Task: estimate the r2SCAN ΔSCF on r2SCAN+rVV10 geometries result for a surface Co atom (bonded to 9 Co, and to Hf of the adsorbate; 0.1 Å below the adsorbate-free surface's top heavy atom; one of 2 alike) beside intact adsorbed HfF4 on adsorbate-free Co (0001) facet (coverage 1.19 per nm²) (remark: its lab check passed, but had no case like this; its calibration, in a metal, may not carry over; about the mean of a spin-split line).
Answer: core-level Co 2p3/2 binding energy (from the Fermi level, calibrated to one measured line) 778.29 eV